DFT results

PEt3 adsorbed on hydroxylated α-Al2O3(0001), with 15.3 bridging OH per nm², intact molecule, surface coverage 0.73 nm^-2 | r2SCAN+rVV10 | shortest adsorbate-surface P(ads)···H(surf) contact (non-bonded) 2.48 Å
PH3 adsorbed on H-terminated 4H-SiC(0001), with one H on each top Si atom, intact molecule, surface coverage 1.02 nm^-2 | r2SCAN+rVV10 | shortest adsorbate-surface P(ads)···H(surf) contact (non-bonded) 2.91 Å | largest-magnitude change in P-H bond length on adsorption (signed) 0.001 Å
PH3/GaN(0001) with OH and H2O on the top-layer Ga atoms in a 3:1 ratio, intact molecule, surface coverage 0.95 nm^-2 | r2SCAN+rVV10 (remark: the slab has an unscreened polarization field; the surface is metastable, as it has a lower form) | shortest adsorbate-surface P(ads)···H(surf) contact (non-bonded) 2.41 Å | largest-magnitude change in P-H bond length on adsorption (signed) -0.006 Å